GLLB-SC gives NbSe2Cl2 (P-1, triclinic) a calculated band-gap energy of 1.93 eV.

hybrid DFT (HSE06) predicts that the (110) surface of Ta2MoMn (P4/mmm) (6.6 Å film) has a calculated band-gap energy of 0.00 eV.

r2SCAN+D3(BJ) gives Be3SeS2 (C2/m, monoclinic) a calculated band-gap energy of 3.82 eV.

hybrid DFT (HSE06) predicts that Sc2FeIn (P4/mmm, tetragonal) has a calculated band-gap energy of 0.00 eV.

r2SCAN+SOC predicts that the AuAg5(110) surface (P4/mmm, tetragonal) (d_slab = 8.2 Å) has a calculated band-gap energy of 0.00 eV.

SCAN+rVV10 gives Y2Pt2In (P4/mbm, tetragonal) a calculated band-gap energy of 0.00 eV.

hybrid DFT (HSE06) gives CrW5Os2S8 (P1, triclinic) (remark: doubtful) a calculated band-gap energy of 0.23 eV.

hybrid DFT (HSE06) gives CdZnSn2Sb4 (Ama2, orthorhombic) a calculated band-gap energy of 0.00 eV.